Task: estimate the r2SCAN result for L12 NbIr3.
Answer: cell parameter a 3.899 Å, density 18.75 g/cm^3, nearest-neighbor distance averaged over all atoms 2.757 Å, distance from niobium to the closest atom in its first coordination shell 2.757 Å and maximum first-shell bond length around niobium 2.757 Å
Experiment gives it a = 3.89 Å (L1_2) and a density of 18.8 g/cm³ (L12).

Q: What does PBEsol give for YIrAl (P-62m)?
A: The cell parameter a is 6.939 Å, the density is 9.123 g/cm^3 and the nearest-neighbor distance averaged over all atoms is 2.721 Å.